First-principles data

We ran HSE06 on a near-interface oxygen vacancy in the a-HfO₂/a-InGaZnO₄ stack with 2 La substituted for 2 Hf next to the vacancy (5.7 Å into the a-HfO₂ from interface 1) (remark: one site in one model) and found that its net spin moment (charge state 0) is 0.00 μB.

We ran r2SCAN+rVV10 on CoCp(CO)2 adsorbed on bare Ti(0001) (coverage 0.84 per nm², intact) (remark: partly dissociated, with a bond stretched by over 18%; may include a change of the slab's magnetic state; the slab's magnetism is unchecked; the slab's magnetism is probably much exaggerated) and found that its deformation energy of the adsorbate is 12.40 eV and its interaction energy of the deformed adsorbate and surface is -21.88 eV.

We ran transition-state theory on rev-vdW-DF2//r2SCAN+rVV10 on the reaction O-Mn(iPr-amd)* + NH3 → O-Mn(NH2)* + HiPr-amd (co-reactant's ligand exchange; following O-H* + Mn(iPr-amd)2 → O-Mn(iPr-amd)* + HiPr-amd; the grafted Mn is bonded to one O and one OH of the surface; iPr-amd = N,N'-diisopropylacetamidinato) on α-cristobalite SiO2(101) with 4.9 single silanols per nm² (1.63 nm² cell) (remark: r2SCAN+rVV10 missed its lab check on barriers; a barrierless path may exist) and found that its log10 of the rate of crossing the barrier in s⁻¹ (from the gas at 1 Torr, per free site, 100 °C) is 2.1, its log10 of the rate of crossing the barrier in s⁻¹ (from the gas at 1 Torr, per free site, 200 °C) is 2.0, its log10 of the rate of crossing the barrier in s⁻¹ (from the gas at 1 Torr, per free site, 300 °C) is 2.0, its log10 of the rate of crossing the barrier in s⁻¹ (from the gas at 1 Torr, per free site, 400 °C) is 2.0, its log10 of the rate constant of crossing the barrier in s⁻¹ (from the adsorbed state, 100 °C) is 2.4 and its log10 of the rate constant of crossing the barrier in s⁻¹ (from the adsorbed state, 200 °C) is 4.4.

We ran LAK on r2SCAN geometries on an O atom (neighbours Ga at 1.87 Å (which has 4 O), Ga at 1.89 Å (4 O), Ga at 1.93 Å (4 O); 1.67 Å from the defect) at an O vacancy (charge +2; the missing O was bonded to 1 In and 2 Ga; nearest metals Ga at 2.0 Å, Ga at 2.1 Å, In at 2.2 Å, Ga at 3.3 Å and Ga at 3.5 Å) in a-InGaO (In:Ga = 1:2) (remark: such values missed their lab check; a learned potential made the glass) and found that its quadrupole coupling C_Q of ¹⁷O is 5.60 MHz and its field-gradient asymmetry η is 0.37.

We ran HISS on Si_C near the SiO₂/4H-SiC heterointerface, model 3 with both polar faces (interface 2: SiO₂ on the (0001̄) C-polar face of 4H-SiC, site 0.5 Å into the 4H-SiC, 4 Si neighbours) (remark: one site in one model; shallow levels aren't counted; includes a wider rearrangement of the stack) and found that its stable charge with the Fermi level at the VBM of 4H-SiC is 2 e and its stable charge with the Fermi level at the CBM of 4H-SiC is 0.00 e.

When an H interstitial near where pseudomorphic In₀.₅Ga₀.₅P meets the (001) face of GaAs (7.1 Å into the GaAs from interface 1, bonded to 1 As + 1 Ga at charge +1, bonded to 1 Ga at charge -1, Fermi level at the VBM of GaAs, against H2 molecules) is calculated with r2SCAN (remark: one site in one model; not checked against measurements), the formation energy (charge +1) is 0.99 eV, the formation energy (charge 0) is 1.94 eV and the formation energy (charge -1) is 2.18 eV.

When Hf-O bond breaking in the cluster Hf(OH)₃-OAl(OH)₂(H₂O), modelling doped or mixed HfO₂, by H₂O₂ in aqueous solution, the O-O bond of H₂O₂ kept intact (3 additional explicit water molecules, 1 M etchant, alternative to the lowest pathway found, incoming group binds to the metal first) is calculated with r2SCAN-D4/SMD//B3LYP-D4 (remark: this method missed its lab check; the metal has fewer neighbors than in many solids, so may react far more easily than its film; the metal may hold too few waters; ωB97M-V's barriers on metals are below measured ones; forms with a further bridge, which can be much lower, were left out), the Gibbs energy barrier at 25 °C (largest rise from the reactants or any minimum reached first) is 55.3 kJ/mol.

We ran r2SCAN with HSE06 band edges on the point defect C_Mg in cubic MgZn₇Se₈ in F4̄3m (ordered phase of the alloy, optimal growth conditions for incorporation, chemical potentials of 0 eV (C) and -2.91 eV (Mg) relative to their elemental references) (remark: not checked against measurements) and found that its formation energy with Fermi level at valence band top (charge +2) is 2.69 eV, its formation energy with Fermi level at valence band top (charge +1) is 3.54 eV, its formation energy with Fermi level at valence band top (charge 0) is 4.91 eV and its formation energy with Fermi level in mid gap is 4.79 eV.